Calculated properties

## zinc-blende Si0.5Ge0.5 [F-43m], (110) surface plane, 9.9 Å film, hydrogen-capped
DFT (PBE) results
slab thickness between the outermost non-H nuclei: 7.864 Å
closest contact distance among atoms other than hydrogen: 2.409 Å